GeZr3O8 (space group I4/mmm, tetragonal) | GGA-PBE | formation energy: -2.68 eV/atom
ordered Cd0.5Zn0.5S0.5Se0.5 (space group P3m1, trigonal) | CHGNet 0.3.0+D3(BJ) (machine-learned potential) | elastic constant C44: 9.10 GPa | Poisson's ratio (Hill average): 0.391 | longitudinal speed of sound in a polycrystal: 3.953 km/s | transverse speed of sound in a polycrystal: 1.674 km/s | elastic Debye temperature: 195.7 K